DFT results

Calculations on a Cd substitutional on Hf (CdHf) in monoclinic HfO2 (net spin 0 μB at charge 0 and 1 μB at charge -1) with HISS (remark: a lower electronic state was found; one charge is never the lowest (negative U); one vibration describes it poorly; the host also self-traps holes; such barriers missed their lab check, and real ones can be far lower) yield a classical capture barrier from the configuration-coordinate curves (hole capture at charge -1) of 0.33 eV. With HSE06 hybrid DFT, we obtain for a Ge substitutional on Si (GeSi) in beta-Si3N4 (net spin 1 μB at charge -1 and 0 μB at charge -2) (remark: one charge is never the lowest (negative U); it has rearranged away from the named sites; one vibration describes it poorly; such barriers missed their lab check, and real ones can be far lower) a classical capture barrier from the configuration-coordinate curves (electron capture at charge -1) of 0.65 eV and a Marcus capture barrier (electron capture at charge -1) of 0.01 eV. With DD-r2SCAN, we obtain for an Ag substitutional on Ga (AgGa) in InGaZnO4 (P2/m, monoclinic) (with its cations ordered, net spin 1 μB at charge -1 and 0 μB at charge -2) (remark: such barriers missed their lab check, and real ones can be far lower) a classical capture barrier from the configuration-coordinate curves (electron capture at charge -1) of 0.03 eV, a Marcus capture barrier (electron capture at charge -1) of 0.03 eV, a classical capture barrier from the configuration-coordinate curves (hole capture at charge -2) of 1.06 eV and a Marcus capture barrier (hole capture at charge -2) of 0.79 eV. With r2SCAN meta-GGA, we obtain for an Ir substitutional on Ga (IrGa) in wurtzite GaN (P63mc, hexagonal) (net spin 2 μB at charge 0 and 3 μB at charge -1) (remark: from an extrapolated curve; such barriers missed their lab check, and real ones can be far lower) a classical capture barrier from the configuration-coordinate curves (hole capture at charge -1) of 1.01 eV. Calculations on Sb on a lattice site (SbC) in cubic diamond (C) (net spin 0 μB at charge +1 and 1 μB at charge 0) with HISS (remark: from an extrapolated curve; such barriers missed their lab check, and real ones can be far lower) yield a classical capture barrier from the configuration-coordinate curves (electron capture at charge +1) of 0.01 eV. Calculations on a vacancy of Ga in β-Ga2O3 (C2/m) (on the Ga site with 4 O neighbours at a mean 1.84 Å, net spin 3 μB at charge +2 and 2 μB at charge +1) with HISS (remark: the same atoms are lower as another defect; the spin is unsure; the host also self-traps holes; such barriers missed their lab check, and real ones can be far lower) yield a classical capture barrier from the configuration-coordinate curves (hole capture at charge +1) of 0.05 eV and a Marcus capture barrier (hole capture at charge +1) of 0.07 eV. With HSE06 hybrid DFT, we obtain for a Si vacancy (VSi) in sinoite (Si2N2O) (net spin 0 μB at charge -2 and 1 μB at charge -3, in a metastable form at charge -3) (remark: a lower electronic state was found; the carrier changes its orbital on the way; one vibration describes it poorly; from an extrapolated curve; such barriers missed their lab check, and real ones can be far lower) a classical capture barrier from the configuration-coordinate curves (electron capture at charge -2) of 0.12 eV. With r2SCAN meta-GGA, we obtain for a B substitutional on Si (BSi) in 4H-SiC (on the hexagonal site of Si, net spin 1 μB at charge 0 and 0 μB at charge -1) (remark: such barriers missed their lab check, and real ones can be far lower) a classical capture barrier from the configuration-coordinate curves (electron capture at charge 0) of 1.16 eV. Calculations on an interstitial H atom complexed with Sb on a lattice site (H_i–Sb_Si) in c-Si (net spin 0 μB at charge +2 and 1 μB at charge +1) with DD-r2SCAN (remark: one charge is never the lowest (negative U); the pair isn't bound at some charges; from an extrapolated curve; such barriers missed their lab check, and real ones can be far lower) yield a classical capture barrier from the configuration-coordinate curves (electron capture at charge +2) of 0.79 eV. Calculations on an O interstitial (O_i) in sapphire (Al2O3) (net spin 0 μB at charge 0 and 1 μB at charge -1) with HSE06 hybrid DFT (remark: one charge is never the lowest (negative U); such barriers missed their lab check, and real ones can be far lower) yield a classical capture barrier from the configuration-coordinate curves (hole capture at charge -1) of 0.46 eV. With HISS, we obtain for a Te substitutional on O (TeO) in monoclinic ZrO2 (on the O site with 3 Zr neighbours at a mean 2.09 Å, net spin 1 μB at charge +3 and 0 μB at charge +2, in a metastable form at charge +3) (remark: it has rearranged away from the named sites; one charge is never the lowest (negative U); the host also self-traps holes; such barriers missed their lab check, and real ones can be far lower) a classical capture barrier from the configuration-coordinate curves (hole capture at charge +2) of 0.74 eV and a Marcus capture barrier (hole capture at charge +2) of 0.50 eV. Calculations on a Zn substitutional on La (ZnLa) in hexagonal La2O3 (net spin 0 μB at charge -1 and 1 μB at charge -2) with r2SCAN meta-GGA (remark: one charge is never the lowest (negative U); one vibration describes it poorly; from an extrapolated curve; such barriers missed their lab check, and real ones can be far lower) yield a classical capture barrier from the configuration-coordinate curves (electron capture at charge -1) of 0.32 eV and a Marcus capture barrier (electron capture at charge -1) of 0.29 eV.